Task: estimate the DFT (r2SCAN) result for (111) cleavage through a layer of substitutional Al on Ir sites in cubic Ir (#225) (3.91 Al atoms/nm² (1 per 4 primitive surface cells), charge-neutral supercell, cleaved between atomic layers 2.22 Å apart) (remark: this method missed its lab check).
Answer: relaxed ΔW_sep per Al atom (bulk-to-surface E_seg, negative if embrittling) -0.04 eV and relative shift of the relaxed separation work from the pure-crystal value -0.5 %